{"compound": "strontium tungsten sulfide (SrWS₄)", "space_group": "No. 88", "method": "DD-RSH-CAM", "theoretical lowest direct band-gap energy E_dir [eV]": 2.560}